DFT results

| crystal | symmetry | case | theory | remark | defect formation enthalpy ΔH_f [eV] |
|---|---|---|---|---|---|
| Ga2SeS | R3m | neutral S vacancy, 28-atom cell, from the pure elements | LDA | doubtful: it includes the strain energy of another functional's geometry | 3.32 |
| CaRhAsF | P4/nmm | neutral point defect V_As, 32 atoms per supercell, pure elements as reference | PBEsol | - | 1.72 |
| In2Al2PAs3 | Amm2 | neutral point defect Al_i, 32 atoms per supercell, pure elements as reference | mBEEF | doubtful: it includes the strain energy of another functional's geometry | 3.71 |
| ordered In0.5Ga0.5F3 | P-31c | neutral point defect V_In, 48 atoms per supercell, pure elements as reference | HSE06 | doubtful: it includes the strain energy of another functional's geometry | 14.52 |
| Cs2SnHgBr6 | Fm-3m | neutral point defect V_Sn, 40 atoms per supercell, pure elements as reference | PBEsol | doubtful | 1.27 |
| BaAuIn3 | I4mm | neutral point defect Au_In (5-fold site), 25 atoms per supercell, pure elements as reference | HSE06 | doubtful: it includes the strain energy of another functional's geometry | -0.06 |
| Zn2In3AlO8 | R-3m | neutral point defect Al_In, 28 atoms per supercell, pure elements as reference | MACE-MPA-0+D3(BJ) (machine-learned potential) | - | -3.45 |
| YScRhNi | F-43m | neutral point defect Rh_Y, 32 atoms per supercell, pure elements as reference | HSE06 | doubtful: it includes the strain energy of another functional's geometry | 1.10 |
| HfTiGe | I4/mmm | neutral point defect Ge_Hf, 30 atoms per supercell, pure elements as reference | HSE06 | doubtful: it includes the strain energy of another functional's geometry | 3.07 |
| Sc4RhPd2In | R-3m | neutral In-on-Pd antisite, 32-atom cell, from the pure elements | PBEsol | - | 0.99 |
| MoSiC2 | R3m | neutral point defect C_Mo, 28 atoms per supercell, pure elements as reference | SevenNet-0 (machine-learned potential) | - | 2.68 |
| V3MnGa2C2 | P3m1 | neutral point defect H_i, 32 atoms per supercell, pure elements as reference | vdW-DF-cx | doubtful: it includes the strain energy of another functional's geometry | 0.33 |
| Ga2Al2P3As | Pm | neutral point defect Ga_Al (next to 2 As and 2 P), 32 atoms per supercell, pure elements as reference | HSE06 | doubtful: it includes the strain energy of another functional's geometry | 0.38 |
| Ta2MoAlN2 | P4/nmm | neutral point defect Mo_Ta (site 1 of 2), 48 atoms per supercell, pure elements as reference | HSE06 | doubtful: it includes the strain energy of another functional's geometry | 1.83 |
| Na3Ca2TaO6 | Fddd | neutral point defect Cu_i, 24 atoms per supercell, pure elements as reference | PBEsol | - | 4.92 |
| K2ZnTe2 | C2/c | neutral point defect K_i, 30 atoms per supercell, pure elements as reference | r²SCAN+D3(BJ) | - | 1.05 |
| Rb2PdH6 | Fm-3m | neutral point defect V_H, 36 atoms per supercell, pure elements as reference | r²SCAN | - | 0.96 |
| CsKIn2I4 | P2/m | neutral point defect K_In (site 2 of 2), 32 atoms per supercell, pure elements as reference | r²SCAN+rVV10 | - | -2.53 |
| NaGeCl3 | R3c | neutral point defect V_Cl, 30 atoms per supercell, pure elements as reference | mBEEF | doubtful: it includes the strain energy of another functional's geometry | 3.24 |
| RhZn2Al6 | P31m | neutral point defect V_Al (13-fold site), 27 atoms per supercell, pure elements as reference | OFR2 | doubtful: it includes the strain energy of another functional's geometry | 0.45 |
| Ti3AlO | Cmcm | neutral point defect Al_Ti (15-fold site), 30 atoms per supercell, pure elements as reference | HSE06 | doubtful: it includes the strain energy of another functional's geometry | 1.15 |
| GaAlBN3 | Cc | neutral point defect B_Al, 36 atoms per supercell, pure elements as reference | SevenNet-l3i5 (machine-learned potential) | - | 1.53 |
| Ba8Bi5Se | I-4 | neutral point defect V_Ba (9-fold site), 28 atoms per supercell, pure elements as reference | PBEsol | - | 3.18 |
| WTiSn2S8 | C2/m | neutral point defect V_Sn, 24 atoms per supercell, pure elements as reference | LDA | doubtful: it includes the strain energy of another functional's geometry | 3.08 |
| GaAlTeSe | P3m1 | neutral point defect Te_Se (site 1 of 4), 48 atoms per supercell, pure elements as reference | r²SCAN+D4 | doubtful: it includes the strain energy of another functional's geometry | 0.41 |
| Y8CN3 | R-3m | neutral point defect Y_i, 48 atoms per supercell, pure elements as reference | LDA | doubtful: it includes the strain energy of another functional's geometry | 2.68 |
| Si4C | C2/m | neutral point defect V_C, Si-rich limit, 30-atom supercell | r²SCAN | - | 1.27 |
| Hf2NbAl | P4/mmm | neutral point defect Al_Hf, 32 atoms per supercell, pure elements as reference | PET-OMat-S (machine-learned potential) | - | 0.02 |
| Zn3STe2 | P63mc | neutral S-on-Te antisite (site 1 of 2), 36-atom cell, from the pure elements | HSE06 | - | -0.65 |
| Ru2RhNi2Al5 | P4mm | neutral Ru vacancy (8-fold site), 40-atom cell, from the pure elements | r²SCAN | - | 1.51 |
| Ti4AgIn3 | I4/mmm | neutral point defect V_In (next to 4 In and 8 Ti), 32 atoms per supercell, pure elements as reference | PBEsol | - | 2.34 |
| Si5C | P-4m2 | neutral Si vacancy (site 3 of 6), 48-atom cell, C-rich | HSE06 | doubtful: it includes the strain energy of another functional's geometry | 2.95 |